Calculated properties

We ran GGA-PBE on rutile SnO2 (space group P42/mnm) and found that its computed band gap is 0.78 eV. Experimentally, it has a band gap of 3.6 eV (n-type).